DFT results

[r2SCAN+rVV10] amorphous Ta3N5, reaction Ta-N + CH3OH → Ta-OCH3 + H-N of one molecule with one Ta-N bond, at one 2.04 Å bond picked as typical, with the attacked Ta bonded to 6 N, and the leaving N to 4 Ta at angles of 99°, 112° and 127° to the bond, before the molecule comes (remark: a learned potential made the glass): q_Bader(attacked Ta) = 2.51 e, Bader charge on the leaving N atom = -1.64 e